Formula  Case  Theory  Remark  Result
bare TiN(100) surface  reaction Mo(CO)6 → Mo(CO)5* + CO* at a full inhibitor layer of 1,3-dimethylimidazol-2-ylidene (bound by IMe → C5H7N2* + ½ H2; 3.4 per nm²), less one molecule per cell,, 1.78 nm² cell, gas at 10 Pa  transition-state theory on rev-vdW-DF2//r2SCAN+rVV10  not checked against measurements; from a constrained structure, not a true saddle; with estimated vibrations  Arrhenius parameter E<sub>a</sub> for the rate constant from the adsorbed state at 250 °C 0.94 eV; log10 of the surface reaction rate constant relative to the adsorbed state, k in s⁻¹, T = 250 °C 4.0; log10 of the rate constant of the reverse reaction in s⁻¹ at 250 °C 7.0; log10 of the forward turnover frequency in s⁻¹ at 250 °C, neglecting the reverse reaction -3.5
amorphous HfO2 with 6.7 OH per nm²  reaction O-H* + SiCl4 → O-SiCl3* + HCl, 1.19 nm² cell, gas at 10 Pa  transition-state theory on ωB97M-V//r2SCAN+rVV10  not checked against measurements; one patch of a glass that a learned potential made  Arrhenius activation energy for product desorption into the gas phase at 250 °C 0.21 eV; base-10 logarithm of the product desorption rate constant in s⁻¹ at 250 °C 12.9
hydroxylated monoclinic ZrO2(-111), with 4.5 bridging OH per nm², carrying the product of Mo(PhEt)2 → Mo(PhEt)* + PhEt  reaction Mo(PhEt)* + H2 → MoH(PhEt·H)*, 1.33 nm² cell  rev-vdW-DF2//r2SCAN+rVV10  not checked against measurements; a lower path may exist; the precursor's own reaction is doubtful  apparent activation energy relative to the separated reactants 0.20 eV
bare Cu(111) slab  reaction C3H4F3S* → C3H4F3* + S* at a full inhibitor layer of CF3C2H4SH (bound by CF3C2H4SH → C3H4SF3* + ½ H2; 6.1 per nm²), 1.48 nm² cell  transition-state theory on optB88-vdW//r2SCAN+rVV10  r2SCAN+rVV10 missed its lab check on layers' densities and losses; a structure isn't fully relaxed; the products may lie far above their lowest places; with estimated vibrations  log10 of the rate constant of the reverse reaction in s⁻¹ at 250 °C 11.0